Calculated properties

Hf1 O2 [No. 29], H-La pair (H_{i}–La_{Hf}), charge -1, spin 1/2, about C1 symmetry, nucleus: O with 4 Hf at 2.10 to 2.29 Å and 1 H at 2.22 Å, 2.22 Å from the atom with the most spin by r2SCAN on HSE06 geometries (remark: this charge is never the stable one; the electron may be partly the host's own) → e²qQ/h for ¹⁷O -1.38 MHz, atomic spin population (Voronoi partitioning) 0.048 electrons
tetragonal SrTiO3 [I4/mcm], Cr on Ti's site, charge +1, spin 1/2, about C1 symmetry, nucleus: O with 1 Cr at 1.78 Å, 1 Ti at 2.13 Å and 3 Sr at 2.70 to 2.80 Å, 1.78 Å from the atom with the most spin, mean of 2 alike by r2SCAN on HSE06 geometries (remark: some of the distortion may be the host's own) → e²qQ/h for ¹⁷O -3.62 MHz, atomic spin population (Voronoi partitioning) 0.056 electrons
O4 Si1 Zr1 [No. 141], vacancy-F pair (V_{O}–F_{O}), charge -2, spin 1/2, about Cs symmetry, nucleus: O with 1 Si at 1.62 Å and 2 Zr at 2.13 to 2.26 Å, 3.88 Å from the atom with the most spin, mean of 2 alike by PBEsol on HSE06 geometries (remark: the sign means little, as η is near 1) → e²qQ/h for ¹⁷O -2.29 MHz
hexagonal La2O3, Sb substituting for La (Sb_{La}), charge -1, spin 1/2, about Cs symmetry, nucleus: O with 3 La at 2.28 to 2.33 Å, 3.02 Å from the atom with the most spin by HSE06 (remark: this charge is never the stable one; the sign means little, as η is near 1) → e²qQ/h for ¹⁷O 0.99 MHz, quadrupolar asymmetry parameter ηQ 0.92